HSE06 predicts that PbZn2O3 (space group Immm) has a calculated band gap of 2.74 eV.
HSEsol predicts that Zr2TiV6Mn3 (space group Immm) (uniaxial strain ε = -1% along [001]) has a calculated band gap of 0.00 eV.